Calculated properties

RPBE//rev-vdW-DF2 run on surface reaction CHOH_ads → HCO_ads + H_ads on single-crystal Ir(211) finished: activation barrier from the adsorbed reactant = 0.71 eV